DFT results

- In4GaP2As3 (C2, no. 5), (100) slab, 9.3 Å slab: r²SCAN valence band maximum below the vacuum level 4.67 eV
- HfGe2BiO8 (I-4m2, no. 119), (100) slab, 6.8 Å slab: GGA-PBEsol electronic density of states near the Fermi level (within about 0.2 eV) 0.204 states/eV per atom
- VNi4Ga (P-1, no. 2): HSE computed VBM–CBM gap 0.00 eV
- ZrPt3Al2 (P63/mmc, no. 194), substitutional Ni on the Al site, 1 of 12 replaced: MACE-MPA-0 (machine-learned potential) ΔE_sub 1.43 eV
- LaBiO3 (R-3, no. 148), (10-11) slab, 10.2 Å slab: HSE CBM depth below vacuum 2.38 eV
- Ge5S2Se2Te (R3m, no. 160), (11-20) slab, 7.8 Å slab: HSE CBM depth below vacuum 3.79 eV
- Mg4Rh3Ni (R-3m, no. 166), neutral Rh vacancy (8-fold site), supercell of 32 atoms: HISS electronic density of states near the Fermi level (within about 0.4 eV) 0.317 states/eV per atom
- MgInAlO4 (Cm, no. 8), neutral O interstitial, pure-element reservoirs, 28-atom supercell: rev-vdW-DF2 (remark: doubtful: it includes the strain energy of another functional's geometry) defect formation energy 1.32 eV
- Rh3In4 (R-3m, no. 166), (0001) slab, 7.2 Å slab: PET-OMAD-S (machine-learned potential) E_surf 1.07 J m-2
- V2Te3 (C2/m): rVV10 E_form -0.23 eV per atom
- Pt8Pd, (110)-oriented slab, film thickness ~12 Å, {100}-oriented with respect to the parent cubic axes, Ir in place of the outermost Pt: HSE12s work function φ 6.08 eV
- Hf2RuZn (P4/mmm, no. 123), (110) slab, 13.6 Å slab: HSEsol computed VBM–CBM gap 0.00 eV